Simulation summary

* Ba3AcMn2O8 [Amm2]: r2SCAN+U net magnetic moment 0.50 μB per atom
* RbLi₆NpO₆ [R3̄m]: r2SCAN+U net magnetic moment 0.14 μB per atom
* Ba₄CoI₂O₁₂ [R3̄m]: r2SCAN meta-GGA net magnetic moment 0.00 μB per atom
* CaMg₁₄Co [Pm]: r2SCAN meta-GGA net magnetic moment 0.10 μB per atom